Compound	Symmetry	Theory	Volume per atom [A^3/atom]
Hf$_{2}$CAs	#194	r²SCAN	15.8
CaBeSn$_{2}$As$_{4}$	#82	r²SCAN+rVV10	26.5